Simulation summary

crystal & case & theory & remark & result \\
\hline
the aqueous cleavage of the Si-N bond of SiF3-N(SiH3)2 (a cluster model of silicon nitride) by HF with HCl & 3 further explicit waters, etchant at 1 mol/L, its parts already together, associative path & ωB97M-V/SMD//B3LYP-D4 & this method missed its lab check & ΔE(IM3, adduct) relative to separated reactants -105.8 kJ mol⁻¹; TS4 electronic energy relative to infinitely separated reactants (Si-N bond scission) -75.1 kJ mol⁻¹; electronic energy of the post-reaction complex with respect to the separated reactants -133.0 kJ mol⁻¹ \\
the aqueous cleavage of the Sn-O bond of Sn(OH)3-OSn(OH)3 (a cluster model of SnO2) by oxalic acid & 3 further explicit waters, etchant at 1 mol/L, a path on which the metal first binds the new group & ωB97M-V/SMD//B3LYP-D4 & this method missed its lab check; includes the metal's uptake of water; the metal may hold too few waters; forms with a further bridge, which can be much lower, were left out & electronic energy of the third intermediate relative to the separated reactants (with the bond whole and a new group other than water on the metal) -239.5 kJ/mol; electronic energy of the post-reaction complex with respect to the separated reactants -192.6 kJ mol⁻¹ \\